The recoil ejection of F from the surface of (100) face of silicon, 2×1 reconstructed and covered with one hydrogen per dimer atom, after 3.4 hydrogen atoms per square nanometer are swapped for fluorine (PKA: outermost F with 1 F–Si bond to the surface, E_PKA = 6.824 eV, direction: outward normal, cell: 1.18 nm², temperature: 0 K, one trajectory) was studied in r2SCAN molecular dynamics, where its highest force resisting the escape of F from the surface equals 3.97 eV/Å, its F rise at F_max equals 0.45 angstrom, its exit angle relative to the surface normal as the fluorine breaks free equals 18 deg, its tangential kinetic energy of the fluorine atom as it breaks free of the surface equals 0.08 eV, its slab kinetic energy as the F atom clears the surface equals 0.32 eV and its maximum slab-atom displacement d_max as the F clears the surface equals 0.45 angstrom.